Computed values

We ran HSE06 hybrid DFT on PdPtF8 (Imm2) and found that its heat of formation is -1.3 eV atom⁻¹.
We ran PET-OMat-S (machine-learned potential) on the neutral palladium vacancy (site 3 of 4) in tetragonal Hf2MnPd9 (P4/mmm) (24-atom simulation cell, with respect to the elemental phases) and found that its E_form is 2.1 eV.
We ran BEEF-vdW on monoclinic Ti4C2SnPb (P2/m) and found that its cell volume per atom is 16 Å3/atom.
When a thin (010)-oriented layer of Hf2TiIrO8 (t_film ≈ 10 Å, surface ∥ parent {110}_tet) is calculated with TM, the net spin moment is 0.1 μB per atom.
We ran HSE06 hybrid DFT on selenium incorporated on the germanium sublattice in rutile germanium dioxide (P42/mnm) (1 out of 16) (remark: doubtful: it includes the strain energy of another functional's geometry) and found that its substitution energy E_sub is 5.5 eV.
We ran DFT (PBEsol) on neutral antimony on the indium site (site 7 of 8) in monoclinic In4P2AsSb (Pm) (32-atom simulation cell) (remark: doubtful) and found that its total spin magnetic moment of the cell is 0.200 μB and its largest atomic spin magnetic moment is 0.028 μB.
When monoclinic Co6Al5Ga3 (Pm) is calculated with N12 (remark: doubtful: it includes the strain energy of another functional's geometry), the heat of formation is -0.5 eV atom⁻¹.
We ran DFT-LDA on gallium incorporated on the silicon sublattice in trigonal Co2AlSi2 (P-3m1) (1 out of 18) (remark: doubtful: it includes the strain energy of another functional's geometry) and found that its substitution energy E_sub is 0.6 eV.
When gallium incorporated on the cobalt sublattice (site 1 of 3) in triclinic Ru2RhCo3Al6 (P1) (1 out of 9) is calculated with r2SCAN meta-GGA (remark: doubtful: the cells may be in different spin or electronic states, so their differences needn't come from the stated change), the lattice volume change on a per-atom basis is 1.917 %.
When orthorhombic BaSrRhH5 (Imm2) is calculated with PBEsol+DMFT, the maximum long-time d-shell magnetic moment in the paramagnetic phase is 0.000 μB and the maximum equal-time d-shell moment is 1.019 μB.
When a neutral O interstitial in VIr7 (Fm-3m) (32-atom cell) is calculated with vdW-DF, the DOS near EF (about ±0.4 eV) is 0.755 states/eV per atom.
We ran DFT (PBEsol) on monoclinic Y6P2As3Sb (C2/m) and found that its cell volume per atom is 24 Å3/atom.
We ran DFT (PBEsol) on a trigonal BaSrPd2P2(11-20) slab (P-3m1) (slab thickness = 4.1 Å) and found that its specific surface energy is 0.9 J/m².
When a neutral S vacancy (site 3 of 10) in NbW4S10 (Cm) (30-atom cell) is calculated with HSE03+SOC, the DOS near EF (about ±0.4 eV) is 0.186 states/eV per atom.
We ran AM05 on neutral boron on the phosphorus site (site 4 of 4) in trigonal B3P2Sb (P3m1) (48-atom simulation cell, with respect to the elemental phases) (remark: doubtful: it includes the strain energy of another functional's geometry) and found that its E_form is 2.8 eV.
When a thin (100)-oriented layer of RbCaSb (around 11 angstroms thick, outermost calcium swapped out for barium) is calculated with r2SCAN meta-GGA, the ionization potential (IP) is 2.5 eV.